NaGaCl3Br in Cm, [010] axis strained uniaxially by -1.2%
functional: DFT-PBEsol
remark: doubtful
mh* (harmonic average over directions): 1.935 m_e

Ti2MoNi in Fm-3m
functional: RPA@r²SCAN
formation enthalpy: -0.24 eV atom⁻¹

CaAuAs in P-6m2
functional: RPA@r²SCAN
remark: doubtful: it includes the strain energy of another functional's geometry
formation enthalpy: -0.83 eV atom⁻¹

CsLaS2 in P63/mmc
functional: DFT-PBEsol
remark: without LO-TO splitting
highest Γ-point phonon frequency: 262 cm^-1

GeSiC3 in R3m
functional: SevenNet-0 (machine-learned potential)
remark: doubtful: it includes the strain energy of another functional's geometry
formation enthalpy: 0.64 eV atom⁻¹

Cu2Co3In3 in P-62m
functional: PBEsol+DMFT
maximum dynamically screened moment of a d shell in the paramagnetic state: 0.948 μB
maximum short-time (τ = 0) d-shell moment: 1.594 μB
mass enhancement m*/m: 2.736

MnPtNi4 in C2/m
functional: DFT-PBEsol
average volume per atom: 11.5 Å³ per atom

PbMn2F6 in P-31m
functional: r²SCAN+rVV10
effective mass of electrons: 0.65 m_e

Fe6Pt3PdNi2 in P4/mmm
functional: HSE12s
DOS near EF (about ±0.4 eV): 0.382 states/eV per atom
spin polarization near EF: -47.14 %
max. atomic spin moment ms: 3.627 μB

K2LiScBr6 in I4/m
functional: r²SCAN0
calculated bandgap energy: 5.61 eV

Mg2LaZnP3 in P63/mmc
functional: DFT-HSE06
calculated bandgap energy: 1.14 eV

phi-AgIn2, [001] axis strained uniaxially by +0.75%
functional: DFT (LDA)
DOS near EF (about ±0.2 eV): 0.376 states/eV per atom

Ge3S2Te4 in P3m1, 4 GPa
functional: rev-vdW-DF2
DOS near EF (about ±0.2 eV): 0.596 states/eV per atom

C8H6Te2 in P21/c
functional: r²SCAN+rVV10
formation enthalpy: 0.19 eV atom⁻¹

Sr2RhCdN in P4/mmm, [001] axis strained uniaxially by -2%
functional: DFT-HSE06
calculated bandgap energy: 0.00 eV

ordered Hg0.375Zn0.625S0.75Se0.25 in P3m1
functional: DFT-r2SCAN
average volume per atom: 22.6 Å³ per atom

ordered AlGeTe0.5Se0.5 in P2/m
functional: rev-vdW-DF2
calculated minimum direct band gap: 0.762 eV

ordered Sr0.75Ca0.25Ag2 in C2, 1 GPa
functional: DFT-r2SCAN
d_max from Ag to its first coordination shell: 3.505 Å
ΔV/V: -1.968 %

ordered Ba0.5Sr0.5LiP in P-3m1
functional: MACE-MPA-0 (machine-learned potential)
average volume per atom: 24.0 Å³ per atom

CH4N2Se in P21212
functional: HSE12s+SOC
calculated minimum direct band gap: 4.126 eV

AlGaO3 in C2/c, ε_biax = -0.8% in the (001) plane
functional: PET-OMAD-S (machine-learned potential)
strain energy: 1.288 meV atom⁻¹
average in-plane stress (σxx + σyy)/2 (tensile > 0): -2.663 GPa

NbPd2Al in P63/mmc
functional: DFT-PBEsol
formation enthalpy: -0.49 eV atom⁻¹

Co10FeCu in Cm
functional: PBEsol+DMFT
maximum dynamically screened moment of a d shell in the paramagnetic state: 1.627 μB
maximum short-time (τ = 0) d-shell moment: 2.299 μB
mass enhancement m*/m: 2.156

In2AlPAs2 in Pm, [001] axis strained uniaxially by -1%
functional: MACE-MPA-0 (machine-learned potential)
strain energy: 0.830 meV atom⁻¹
applied uniaxial stress (σ > 0 for tension): -1.010 GPa